With r²SCAN+rVV10, we obtain for orthorhombic SrCoN (Cmcm) a largest atomic moment of 1.40 μB, a magnetisation of 0.00 T and a lead of parallel spins over the best other order of -181 meV per magnetic atom.